Calculated properties

Task: estimate the HSE06 on r2SCAN+rVV10 geometries result for a free-standing (001) film of 6 cation layers cut from polar orthorhombic (Pca21) HfO2 (polar axis c, at -3% biaxial strain, with 1 × (OH⁻ added on the positive face and H⁺ added on the negative face) per 25 Å² cell) (remark: not checked against measurements; rough, as the bare film leaves this phase).
Answer: ΔE per surface charge pair added by H2O uptake, vs. the bare slab (negative if favorable) -0.454 eV

Task: estimate the HSE06 on r2SCAN+rVV10 geometries result for a vacuum-separated Hf0.5Zr0.5O2 (011) slab containing 8 cation planes and constructed from the non-centrosymmetric orthorhombic structure (space group Pca2_1) ([001] polar axis, Hf and Zr on alternating atomic planes, coverage per 37 Å² of 1 OH⁻ (positive face) and 1 H⁺ (negative face)) (remark: not checked against measurements; rough, as the bare film leaves this phase).
Answer: ΔE per surface charge pair added by H2O uptake, vs. the bare slab (negative if favorable) -0.748 eV

Task: estimate the r2SCAN+rVV10 result for a free-standing (101) film of 8 cation layers cut from non-polar orthorhombic (Pbcn) ZrO2 (indexed on a 5.0 × 5.6 × 5.2 Å cell, with 2 H2O taken up on each face per 41 Å² cell) (remark: this method missed its lab check; the Pbcn crystal isn't quite a minimum; it may have no barrier to the lower form; rough, as the bare film leaves this phase; only metastable).
Answer: mean H2O uptake energy per molecule, relative to the adsorbate-free film (negative if downhill) -1.280 eV